compound; symmetry; system; functional; remark; result
dipolar dissociation (DD) channel e⁻ + TiF₂Cl₂ → F⁻ + [TiFCl₂]⁺ + e⁻ (gas phase); -; -; PBE0-D3(BJ)//ωB97X-D3(BJ); not checked against measurements; thermodynamic threshold energy at 0 K 11.28 eV
amorphous In-Ga-Zn oxide (In:Ga:Zn = 1:1:2); -; "In atom (bonded to 5 O; to 6 O without the defect; 2.45 Å from the defect) at an O vacancy holding two H (charge +2; as one H on metal and a hydroxyl; the missing O was bonded to 2 In and 2 Zn; nearest metals Zn at 1.8 Å, In at 2.1 Å, In at 2.4 Å, Zn at 3.0 Å and Ga at 3.4 Å)"; LAK on r²SCAN geometries; "such values missed their lab check, which had only other elements; a learned potential made the glass"; ¹¹⁵In nuclear quadrupole coupling constant (C_Q) -239 MHz
(010) surface of fluorinated β-Ga₂O₃, 11.6 F atoms/nm²; -; ligand transfer F* + Si(CH3)4 → CH3* + SiF(CH3)3, which hands CH3 to a top Ga atom (originally bonded to 3 F and 2 O), surface area of 1.37 nm² per cell; rev-vdW-DF2//r²SCAN+rVV10; "r2SCAN+rVV10 missed its lab check on barriers; a lower path may exist; the surface is metastable, as it has a lower form"; "activation energy from the adsorbed state 0.51 eV; apparent activation barrier relative to the separated reactants -0.08 eV; Ea,rev (from the adsorbed products) 1.29 eV"
the gas-phase dissociative electron attachment e⁻ + Zr(CH2tBu)Cl3 → Zr(CH2tBu)Cl2⁻ + Cl; -; -; B2GP-PLYP-D3(BJ)//ωB97X-D3(BJ); "not checked against measurements; a ground state's spin is unsure"; thermodynamic threshold energy at 0 K 4.10 eV
elementary step Al(CH₃)₂Cl* + * → Al(CH₃)₂* + Cl* on W(110); -; -; harmonic transition-state theory on rev-vdW-DF2; "this method missed its lab check on barriers; it probably has a faster way to split"; "log10 of the rate constant of the forward reaction in s⁻¹ at 200 °C 12.5; log10 of the rate constant of the forward reaction in s⁻¹ at 300 °C 12.5; log10 of the rate constant of the forward reaction in s⁻¹ at 400 °C 12.5; log₁₀(k_−1/s⁻¹), reverse step, per site with θ = 1 for each reacting adsorbate, T = 300 °C 9.4; log10 of the reactive sticking coefficient at 300 °C 0.0"
GaEt3 adsorbed on Si(100)-(2×1), with one OH and one H on each dimer, and every OH on the same side of the row; -; coverage 0.85 × 10¹⁴ cm⁻², molecular state; r²SCAN+rVV10; -; "shortest bond from adsorbate Ga to surface O 2.16 Å; largest-magnitude change in Ga-C bond length on adsorption (signed) 0.028 Å"
wurtzite zinc monoxide; P6₃mc, #186; Be substitutional on Zn (BeZn), neutral charge state, defect density 1×10²⁰ cm⁻³; r²SCAN + T-matrix and Boltzmann transport; "this method missed its lab check; the longest shear waves are probably too slow"; "average rate of phonon scattering by defects at 0.5 THz 0.048 ns⁻¹; average rate of phonon scattering by defects at 1 THz 0.55 ns⁻¹"
F/NiAl(110) (Al–Ni-terminated surface); -; least tightly bound of 7 adsorbed F per cell (10.0 per nm²), on its energetically most favorable site, with the others kept on the surface; rev-vdW-DF2; metastable, as a structure with a displaced host atom lies lower; "vibrational wavenumber of F in the frozen host (lowest of its three modes) 217 cm^-1; middle of the three vibrational frequencies of F (host atoms fixed) 227 cm^-1; F vibrational frequency (highest of three modes, frozen lattice) 433 cm^-1"
amorphous phase of In-Ga-Zn-O with 4:1:1 cation stoichiometry; -; O atom (of those within 4 Å) whose 1s level changes most at an O vacancy (charge +2); r2SCAN; "such values missed their lab check; a learned potential made the glass; some sites include a lasting rearrangement of the glass"; "¹⁷O C_Q magnitude (mean of 16 sites) 4.09 MHz; minimum absolute nuclear quadrupole coupling constant C_Q of oxygen-17 among 16 sites 1.89 MHz; 16-site maximum of the magnitude of C_Q = eQV_zz/h for O-17 6.35 MHz; 1σ spread in the magnitude of C_Q(¹⁷O) across 16 sites 1.31 MHz; ¹⁷O C_Q magnitude (mean of the 3 sites with 2 In and 1 Ga neighbors) 4.97 MHz; size of the quadrupole coupling C_Q of ¹⁷O (mean over the 3 sites where it's bonded to 2 In, 1 Ga and 1 Zn) 3.05 MHz"
amorphous phase of In-Ga-Zn-O with 4:2:3 cation stoichiometry; -; "In atom (with a share of the trapped electrons; neighbours O at 2.09, 2.16 and 2.33 Å; nearest metal Zn at 2.63 Å; 4.2 Å from the defect) at interstitial H (charge -1; as a hydroxyl; nearest metals Ga at 2.2 Å, Zn at 2.2 Å, Ga at 2.5 Å, Zn at 2.6 Å and In at 3.1 Å)"; r2SCAN; "such values missed their lab check, which had only other elements; a learned potential made the glass; metals trap two of the electrons, and in HSE06 such forms are almost never as stable as charge +1; includes a lasting rearrangement of the glass"; "¹¹⁵In nuclear quadrupole coupling constant (C_Q) -418 MHz; asymmetry ηQ of the quadrupole coupling tensor 0.47"
In_Ir defect 3.5 Å beneath the Si-terminated (011) surface of IrSi; -; indexed with b < a < c; RPBE on rescaled rev-vdW-DF2 geometries; "the same calculation in rev-vdW-DF2 missed its lab check on pure metals; a whole plane shifted sideways, so it may depend on the slab's size"; substitutional incorporation energy (In source: gaseous InH₃ minus 3/2 H₂, Ir sink: crystalline Ir) 0.14 eV
clean Ru(0001); -; "reaction [C5H6O2]H* + HfCp(OMe)3 → [C5H6O2]Hf(C5H5)(OMe)2* + MeOH (HfCp(OMe)3 = (cyclopentadienyl)trimethoxohafnium) at a full inhibitor layer of acetylacetone (enol) (bound by Hacac → C5H7O2* + ½ H2; 2.5 per nm²), A = 1.57 nm² per cell"; r²SCAN+rVV10; -; "smaller reactive H-O separation at the transition state 1.21 Å; longer reacting H-O distance at the transition state 1.21 Å; smaller reactive Hf-O separation at the transition state 2.10 Å; longer reacting Hf-O distance at the transition state 2.28 Å"